Formula & Symmetry & Case & Method & Remark & Formation energy [eV/atom] \\
\hline
ordered NaMgSb$_{0.5}$As$_{0.5}$ & Pmma & 1 + 1 superlattice & DFT (PBEsol) & - & -0.56 \\
NbWAl$_{10}$ & P312 & 1 + 1 superlattice & PET-MAD-S 1.6 (machine-learned potential) & - & -0.21 \\
ordered GeS$_{0.25}$Se$_{0.25}$Te$_{0.5}$ & Pm & - & r2SCAN+rVV10 & - & -0.11 \\
Li$_{2}$Mg$_{2}$BiAs & P2$_{1}$/m & 2 + 2 superlattice & r2SCAN+rVV10 & doubtful: it includes the strain energy of another functional's geometry & -0.60 \\
SnPtSSeTe$_{2}$ & P3m1 & 2 + 2 superlattice & PBE+D3(BJ) & - & -0.29 \\
Mg$_{3}$S$_{2}$Se & P$\bar{3}$m1 & - & MACE-MPA-0 (machine-learned potential) & - & -1.35 \\
ordered Ta$_{1.5}$Nb$_{1.5}$Sb & R$\bar{3}$ & 2 + 2 superlattice & DFT (PBE) & - & -0.19 \\
PtPdSiGe & Pmc2$_{1}$ & 1 + 1 superlattice & PET-OMAD-S (machine-learned potential) & - & -0.59 \\
CsCuS$_{2}$ & Cmcm & - & PET-OMAD-S (machine-learned potential) & - & -0.59 \\
Li$_{2}$NbBiO$_{6}$ & R32 & 2 + 2 superlattice & SevenNet-0 (machine-learned potential) & - & -1.84 \\
ZrSnSe$_{4}$ & C2/m & - & PBE+D3(BJ) & - & -0.79 \\
InGaSb2 & P3m1 & 2 + 2 superlattice & PET-OMat-S (machine-learned potential) & - & -0.10 \\